First-principles data

Mg2HgZnS4 in I-42m, No. 121 by DFT (r2SCAN) => ε_∞ (r2SCAN) 5.08
HfTi2C3 in Immm, No. 71, single lanthanum impurity atom by DFT (r2SCAN) => enthalpy of solution of La 4.10 eV, enthalpy of dissolution per La atom at saturation 4.67 eV, relaxation volume of the La solute 13.0 Å3
Hf3GeO8 in I-42m, No. 121 by DFT (r2SCAN) => cell volume per atom 10.8 A^3/atom
Ti5Sb3 in P63/mcm by r2SCAN+rVV10 => net magnetization 0.21 Bohr magnetons per atom